DFT results

Task: estimate the TASK on r2SCAN geometries result for cubic In<sub>2</sub>O<sub>3</sub> (Ia-3) doped with 1.9×10²¹ cm⁻³ I (4.17% of the O sites) (periodic array of neutral dopants, at the undoped r2SCAN lattice, no spin-orbit coupling) (remark: the same calculation in HSE06 missed its lab check).
Answer: increase in the optical gap ΔE<sub>g</sub>,opt (undoped host, rigid bands, equal electron density) 1.623 eV, m*<sub>opt</sub> (undoped host, rigid bands, same electron concentration) 0.461 m_0 and unscreened plasma energy of the undoped host in the rigid-band approximation at the same electron concentration 2.39 eV

Q: What does DFT-r2SCAN give for F-43m ZnTe containing 5.6×10²⁰ cm⁻³ of N_Te defects (3.12% of Te sites) (periodic array of neutral dopants, at the undoped r2SCAN+rVV10 lattice, no spin-orbit coupling) (remark: the same calculation in HSE06 missed its lab check)?
A: The absorption-edge blueshift is -0.180 eV, the optical effective mass of the valence-band holes is 0.549 m_0 and the unscreened free-carrier plasma energy is 1.18 eV.

Q: What does DFT-r2SCAN give for F-43m InSb containing 9.0×10²⁰ cm⁻³ of Te_Sb defects (6.25% of Sb sites) (periodic array of neutral dopants, at the undoped r2SCAN+rVV10 lattice, no spin-orbit coupling) (remark: the same calculation in HSE06 missed its lab check)?
A: The increase in the optical gap ΔE<sub>g</sub>,opt (undoped host, rigid bands, equal electron density) is 1.156 eV, the m*<sub>opt</sub> (undoped host, rigid bands, same electron concentration) is 0.205 m_0 and the unscreened plasma energy of the undoped host in the rigid-band approximation at the same electron concentration is 2.46 eV.

Q: What does TASK on r2SCAN geometries give for hexagonal wurtzite CdS (P6₃mc) containing 2.8×10²⁰ I per cm³ on S sites, 1.39% of them (periodic array of neutral dopants, at the undoped r2SCAN+rVV10 lattice, no spin-orbit coupling) (remark: the same calculation in HSE06 missed its lab check)?
A: The increase in the optical gap ΔE<sub>g</sub>,opt (undoped host, rigid bands, equal electron density) is 0.664 eV, the m*<sub>opt</sub> (undoped host, rigid bands, same electron concentration) is 0.332 m_0 and the unscreened plasma energy of the undoped host in the rigid-band approximation at the same electron concentration is 1.07 eV.

Task: estimate the TASK on r2SCAN geometries result for hexagonal wurtzite CdSe (P6₃mc) containing 4.9×10²⁰ I per cm³ on Se sites, 2.78% of them (periodic array of neutral dopants, at the undoped r2SCAN+rVV10 lattice, no spin-orbit coupling) (remark: the same calculation in HSE06 missed its lab check).
Answer: increase in the optical gap ΔE<sub>g</sub>,opt (undoped host, rigid bands, equal electron density) 1.101 eV, m*<sub>opt</sub> (undoped host, rigid bands, same electron concentration) 0.341 m_0 and unscreened plasma energy of the undoped host in the rigid-band approximation at the same electron concentration 1.41 eV

Q: What does TASK on r2SCAN geometries give for F-43m CdTe containing 9.0×10²⁰ cm⁻³ of N_Te defects (6.25% of Te sites) (periodic array of neutral dopants, at the undoped r2SCAN+rVV10 lattice, no spin-orbit coupling) (remark: the same calculation in HSE06 missed its lab check)?
A: The increase in the optical gap ΔE<sub>g</sub>,opt (undoped host, rigid bands, equal hole density) is 0.362 eV, the optical effective mass m*<sub>opt</sub> (undoped host, rigid bands, same hole concentration) is 0.640 m_0 and the bare plasma frequency ω<sub>p</sub> of the pristine host under rigid-band p-type doping to the same carrier density is 1.39 eV.

Task: estimate the DFT-r2SCAN result for ZnSe (F-43m) with Br on 6.25% of the Se sites (1.4×10²¹ cm⁻³) (periodic array of neutral dopants, at the undoped r2SCAN lattice, no spin-orbit coupling) (remark: the same calculation in HSE06 missed its lab check).
Answer: increase in the optical gap ΔE<sub>g</sub>,opt (undoped host, rigid bands, equal electron density) 1.477 eV, m*<sub>opt</sub> (undoped host, rigid bands, same electron concentration) 0.409 m_0 and unscreened plasma energy of the undoped host in the rigid-band approximation at the same electron concentration 2.15 eV

Task: estimate the HSE06 on r2SCAN geometries result for InP (F-43m) at 6.25% Ca occupancy of the In site (1.2×10²¹ Ca atoms per cm³) (periodic array of neutral dopants, at the undoped r2SCAN+rVV10 lattice, no spin-orbit coupling) (remark: this method missed its lab check).
Answer: increase in the optical gap ΔE<sub>g</sub>,opt (undoped host, rigid bands, equal hole density) 0.536 eV, optical effective mass m*<sub>opt</sub> (undoped host, rigid bands, same hole concentration) 0.522 m_0 and bare plasma frequency ω<sub>p</sub> of the pristine host under rigid-band p-type doping to the same carrier density 1.80 eV

Q: What does LAK on r2SCAN geometries give for ZnO:Y (P6₃mc) with [Y] = 5.9×10²⁰ cm⁻³ (1.39% of Zn sites) (periodic array of neutral dopants, at the undoped r2SCAN lattice, no spin-orbit coupling) (remark: the same calculation in HSE06 missed its lab check)?
A: The increase in the optical gap ΔE<sub>g</sub>,opt (undoped host, rigid bands, equal electron density) is 0.923 eV, the m*<sub>opt</sub> (undoped host, rigid bands, same electron concentration) is 0.398 m_0 and the unscreened plasma energy of the undoped host in the rigid-band approximation at the same electron concentration is 1.43 eV.